Calculated properties

r²SCAN predicts that the (0 1 1) NbV₃O₁₀ surface (space group #31) has a specific surface energy of 0.42 J/m2.